Computed values

BiO2 (C2/c), (001) surface / r2SCAN+rVV10 / surface energy 1.01 J/m2
Mg3Nb6O11 (P-3m1, No. 164), (10-10) face / r²SCAN / surface energy 1.76 J/m2
TbNiIn2 (Cmcm, No. 63), (010) face, no spin / r2SCAN+rVV10 / surface energy 1.32 J/m2
ZnGeAsP (I212121, No. 24), (121) face / r²SCAN / surface energy 0.86 J/m2
Na3AlAs2 (Ibam, No. 72), (110) face / r²SCAN / surface energy 0.49 J/m2
Ca3HgO4 (Pmmn, No. 59), (100) face / r²SCAN / surface energy 0.62 J/m2
Li3AgS2 (Ibam, No. 72), (120) face / r²SCAN / surface energy 0.54 J/m2
In4Se (I4/m, No. 87), (310) face / r2SCAN+rVV10 / surface energy 0.31 J/m2
NdBiAl2O6 (Imm2, No. 44), (121) face / r2SCAN+rVV10 / surface energy 1.77 J/m2
spinel LiTi2O4 (Fd-3m, No. 227), (111) face / r²SCAN / surface energy 1.20 J/m2
InSbSe (Pm, No. 6), (101) face / r2SCAN+rVV10 (remark: may be polar) / surface energy 0.42 J/m2
Hf3Ir (I-42m), (110) surface / r²SCAN / surface energy 1.84 J/m2
bismuth sulphate (Bi2(SO4)3) (C2/c, No. 15), (10-1) face / r²SCAN / surface energy 0.31 J/m2
Ca2Mg2As2O (C2/m, No. 12), (110) face / r²SCAN / surface energy 0.72 J/m2
molybdenum(III) chloride (MoCl3) (P63/mcm, No. 193), (10-10) face / r2SCAN+U+rVV10 / surface energy 0.11 J/m2
La2Al7 (P-3m1, No. 164), (10-11) face / r²SCAN / surface energy 1.03 J/m2
monoclinic nitrogen tetroxide, (10-2) face / r2SCAN+rVV10 / surface energy 0.15 J/m2
NbW4 (C2/m, No. 12), (20-1) face / r²SCAN / surface energy 3.58 J/m2
delafossite CuRhO2, (11-23) face / r2SCAN+U / surface energy 1.66 J/m2
Ba6AgO2 (C2/m, No. 12), (111) face / r²SCAN / surface energy 0.30 J/m2
Cs3GeTe3 (C2/c, No. 15), (11-1) face / r²SCAN / surface energy 0.18 J/m2
DyFe2B2 (Fddd, No. 70), (111) face / r²SCAN / surface energy 2.00 J/m2
ilmenite-type LN, (0001) face / r2SCAN+rVV10 / surface energy 0.48 J/m2
Ti3GeO8 (C222, No. 21), (110) face / r²SCAN / surface energy 1.02 J/m2
Li2Ta4O11 (R-3c, No. 167), (10-14) face / r²SCAN / surface energy 1.10 J/m2
La2UTc2 (C2/c, No. 15), (110) face / r2SCAN+rVV10 / surface energy 1.25 J/m2
R-13 (CClF3) (Cmc21, No. 36), (350) face / r2SCAN+rVV10 / surface energy 0.10 J/m2
MgFeTi4O10 (Amm2, No. 38), (302) face / r²SCAN (remark: may be polar) / surface energy 0.89 J/m2
Fe2Ni9Sb (P-3m1, No. 164), (01-11) face / r²SCAN / surface energy 1.97 J/m2
Sb2AsTe (P-3m1, No. 164), (0001) face / r2SCAN+rVV10 / surface energy 0.17 J/m2
CaPd2Si (Pnma, No. 62), (211) face / r²SCAN / surface energy 1.18 J/m2
PbIn2O5 (Cmcm, No. 63), (100) face / r²SCAN / surface energy 0.81 J/m2